Calculated properties

amorphous HfO₂ surface with an OH density of 6.7 nm⁻², reaction O-H* + HfCl4 → O-HfCl3* + HCl at a full inhibitor layer of butyltrihydroxysilane (bound by Si(nBu)(OH)3 + OH* → SiC4H11O3* + H2O; 4.2 per nm²), less one molecule per cell,, A = 1.19 nm², P = 10 Pa / transition-state theory on ωB97M-V//r²SCAN+rVV10 (remark: not checked against measurements; from a constrained structure, not a true saddle; one patch of a glass that a learned potential made; the reference layer relaxed to a lower form; the separated products may be too high; with estimated vibrations) / log10 of the net turnover frequency in s⁻¹ at 150 °C, neglecting competing reactions: 0.8 / log10 of the net turnover frequency in s⁻¹ at 250 °C, neglecting competing reactions: 2.9 / log10 of the net turnover frequency in s⁻¹ at 350 °C, neglecting competing reactions: 3.9